With r2SCAN, we obtain for Zr4CN3 (#194) a shear modulus of 172 GPa and a Young's modulus of 420 GPa. With r2SCAN+rVV10, we obtain for GeNb7S16 (#2) a shear modulus of 27 GPa and a Young's modulus of 67 GPa.